Compound & Symmetry & Theory & Relative energy vs. P3 ordering [meV per atom] \\
\hline
GeO8Si3 & P312 & DFT (PBE) & -0.716 \\